First-principles data

Q: What does GGA-PBEsol give for triclinic Ga2HgO2Se2 (space group P1) (remark: without LO-TO splitting)?
A: The maximum zone-center phonon frequency (no LO-TO splitting) is 648 1/cm.

Q: What does r²SCAN give for tetragonal AgLuS2 (space group I4_1md) (remark: without LO-TO splitting)?
A: The maximum zone-center phonon frequency (no LO-TO splitting) is 296 1/cm.

Task: estimate the r²SCAN result for tetragonal Hg4S3Se (space group P-4m2) (remark: without LO-TO splitting).
Answer: maximum zone-center phonon frequency (no LO-TO splitting) 260 1/cm

Q: What does EAM (force field) give for Zr6Mo (space group R-3) (remark: without LO-TO splitting)?
A: The maximum zone-center phonon frequency (no LO-TO splitting) is 202 1/cm.

Q: What does MACE-MPA-0 (machine-learned potential) give for monoclinic Al2Ga2PSb3 (space group C2) (remark: without LO-TO splitting)?
A: The maximum zone-center phonon frequency (no LO-TO splitting) is 374 1/cm.

Task: estimate the r2SCAN+D3(BJ) result for monoclinic C3H6N8O (space group P2_1/c) (at 4 GPa) (remark: without LO-TO splitting).
Answer: maximum zone-center phonon frequency (no LO-TO splitting) 3477 1/cm

Task: estimate the GGA-PBEsol result for hexagonal Al2MgP2 (space group P6_3/mmc) (remark: without LO-TO splitting).
Answer: maximum zone-center phonon frequency (no LO-TO splitting) 449 1/cm

Task: estimate the PET-OMat-S (machine-learned potential) result for Na2PuCl6 (space group C2/m) (remark: without LO-TO splitting).
Answer: maximum zone-center phonon frequency (no LO-TO splitting) 281 1/cm